Calculated properties

crystal, symmetry, system, method, remark, result
reaction CrOBr2(g) → CrOBr(g) + Br(g), -, -, B2GP-PLYP-D3(BJ)//ωB97X-D3(BJ), not checked against measurements; spin-contaminated, energy required to break the bond at T = 0 K 3.53 eV
cubic elemental ruthenium (Ru), Fm-3m, Ti_Ru at the ISF on the (111) plane, r2SCAN (VASP), not checked against measurements, "ΔE_seg (site adjacent to the fault plane, nearest position, negative = segregation favored) 0.151 eV; ΔE_seg (most favorable site near the fault, negative = segregation favored) -0.067 eV"
a free-standing (011) film of 8 cation layers cut from polar orthorhombic (Pca21) Hf0.5Zr0.5O2, -, "polar axis c, Hf and Zr in alternate planes, at -3% biaxial strain, with 1 × (OH⁻ added on the positive face and H⁺ added on the negative face) per 35 Å² cell", r2SCAN+rVV10, not checked against measurements, effective coordination number (ECoN) of cation layer 7 from the positive polar face 7.3; effective coordination number (ECoN) of cation layer 8 from the positive polar face 5.7
tetragonal zirconium(IV) silicate (ZrSiO4), I4_1/amd, "P-on-Si substitution (PSi), at the chemical-potential limit giving the lowest formation energy, Δμ(P) = 0 eV, Δμ(Si) = -2.24 eV (elemental references)", r2SCAN with HSE06 band edges + a polaron self-interaction correction, not checked against measurements, ΔEf(q = 0) with the Fermi energy at the VBM 1.51 eV
β-Si3N4(0001) with 6.0 NH2 and 6.0 NH per nm², -, "reaction N-H* + SiH2I2 → N-SiHI2* + H2 (first ligand exchange), 1.50 nm² cell", HSE06-D3(BJ)//r2SCAN+rVV10, r2SCAN+rVV10 missed its lab check on barriers, reaction barrier with respect to the adsorbed initial state 1.50 eV; energy of the activated complex with the isolated reactants taken as zero 0.62 eV; reverse activation energy relative to the adsorbed products 1.89 eV; overall energy barrier including desorption (largest rise from any state to a subsequent one) 1.50 eV
BN(ads) on NiSi2(111) with Si termination, -, -, RPBE//rev-vdW-DF2, the same calculation in rev-vdW-DF2 missed its lab check, "formation energy referenced to gas-phase BH3, NH3 and H2 0.42 eV"
amorphous Al2O3 on amorphous In3GaZn2O8, -, Zn atom (bonded to 4 O at 1.92 to 2.09 Å; 2.3 Å from the defect's centre; 1.9 Å into the amorphous In3GaZn2O8 from the interface) at an O vacancy with added 2 H (charge +3; spin moment 1 μB; 1.9 Å into the amorphous In3GaZn2O8 from the interface) in a stack, HSE06 ΔSCF, atoms' shifts narrowly missed their lab check; one small model of the interface; the mean of any spin-split line; includes a wider rearrangement of the stack; the passivant doesn't stay bonded at the defect, ΔBE(Zn 2p) vs. the interior mean of defect-free amorphous In3GaZn2O8 1.08 eV
OH-terminated a-Ta2O5 (4.7 groups/nm²) following O–H* + Ru(tmm)(CO)3(g) → O–Ru(CO)3(tmm·H)*, -, "reaction Ru(CO)3(tmm·H)* + H2 → RuH(CO)3* + tmm·H2, 10 Pa gas pressure, 1.27 nm² cell", transition-state theory on HSE06-D3(BJ)//r2SCAN+rVV10, not checked against measurements; one patch of a glass that a learned potential made; the slab has a lower form; with estimated vibrations, "base-10 logarithm of the per-site net rate in s⁻¹ at 150 °C, assuming no competing reactions -9.8; base-10 logarithm of the per-site net rate in s⁻¹ at 250 °C, assuming no competing reactions -7.4; base-10 logarithm of the per-site net rate in s⁻¹ at 350 °C, assuming no competing reactions -5.8; base-10 logarithm of the per-site net rate in s⁻¹ at 450 °C, assuming no competing reactions -4.6"
amorphous Al2O3 with 7.2 OH per nm², -, "MoO2Cl2 adsorbed on a full inhibitor layer of benzenethiol (bound by PhSH + OH* → C6H5S* + H2O; 2.7 per nm²), less one molecule per cell,, 1.11 nm² cell, gas at 10 Pa", transition-state theory on rev-vdW-DF2//r2SCAN+rVV10, not checked against measurements; one patch of a glass that a learned potential made; the slab has a lower form; with estimated vibrations, "log10 of the equilibrium fractional coverage of the molecular (non-dissociated) precursor state at 400 °C, ignoring its reactions -5.3"
the gas-phase reaction YCp3(PH3) → YCp3 + PH3, -, -, PBE0-D3(BJ), not checked against measurements, "bond dissociation enthalpy, ΔH_298 52.5 kJ/mol; entropy change of the reaction at 298 K and 1 bar 145 J/(mol K)"
quartz (silicon(IV) oxide), P3_221, "C–S complex (CO–SO), charge +1, C1 symmetry, local vibrational mode: the only one, in a phonon gap", PBEsol at r2SCAN's lattice, "its lab check passed, but had no case like this", harmonic frequency ω 949 cm⁻¹
isolated B⁰–Nb⁰ atom pair, -, "different orbitals for different spins, lowest state found", scalar-relativistic r2SCAN, -, net number of unpaired spins at a separation of 0.125 Å 2; net number of unpaired spins at a separation of 0.15 Å 2; net number of unpaired spins at a separation of 0.2 Å 2; net number of unpaired spins at a separation of 0.25 Å 2; net number of unpaired spins at a separation of 0.3 Å 2; net number of unpaired spins at a separation of 0.35 Å 2
glassy InGaZnO4, -, "O atom (of a hydroxyl; neighbours Ga at 2.08 Å (which has 5 O), Zn at 2.11 Å (4 O), In at 2.19 Å (5 O); H at 0.973 Å; 0.97 Å from the defect) at an O vacancy holding two H (charge +2; as one H on metal and a hydroxyl; the missing O was bonded to 2 In and 1 Ga; nearest metals Ga at 1.8 Å, In at 2.1 Å, In at 3.0 Å, Ga at 3.7 Å and Ga at 3.7 Å)", HSE06 on r2SCAN geometries, such values missed their lab check; a learned potential made the glass, C_Q(¹⁷O) -5.85 MHz; asymmetry ηQ of the quadrupole coupling tensor 0.52
formation of SiCl3* and an adsorbed chlorine atom from SiCl4* on silicon-terminated C49-type TiSi2(021) (Miller indices for a < c < b), -, -, harmonic transition-state theory on rev-vdW-DF2, this method missed its lab check on barriers; DFT didn't follow the whole path, "log10 of the forward rate coefficient in s⁻¹ at 200 °C 6.8; log10 of the forward rate coefficient in s⁻¹ at 300 °C 7.8; log10 of the forward rate coefficient in s⁻¹ at 400 °C 8.4; log10 of the site-normalized backward rate constant in s⁻¹ at unit coverages, 300 °C -2.6; log10 of the reactive sticking probability at 300 °C -5.2"
clean Cu(111), -, "reaction [C6H6N]* + Hf(MeCp)2Me(OMe) → Me* + [C6H6N]Hf(MeCp)2(OMe) (Hf(MeCp)2Me(OMe) = methoxo(methyl)bis(methylcyclopentadienyl)hafnium) at a full inhibitor layer of aniline (bound by aniline → C6H6N* + ½ H2; 5.4 per nm²), less one molecule per cell,, 10 Pa gas pressure, 1.48 nm² cell", transition-state theory on rev-vdW-DF2//r2SCAN+rVV10, "not checked against measurements; a higher saddle may lie on the way; a surface atom is drawn up, over an unknown barrier; an inhibitor lifts off the surface, over an unknown barrier; from a constrained structure, not a true saddle; the separated products may be too high; with estimated vibrations", "base-10 logarithm of the per-site net rate in s⁻¹ at 150 °C, assuming no competing reactions -15.6; base-10 logarithm of the per-site net rate in s⁻¹ at 250 °C, assuming no competing reactions -13.2; base-10 logarithm of the per-site net rate in s⁻¹ at 350 °C, assuming no competing reactions -11.6"
CHNH2 adsorbed on Si/Ti-terminated Ti5Si3(0001), -, -, optB88-vdW//rev-vdW-DF2, the same calculation in rev-vdW-DF2 missed its lab check; the program warned about an electronic state, "formation energy referenced to gas-phase CH4, NH3 and H2 -0.17 eV"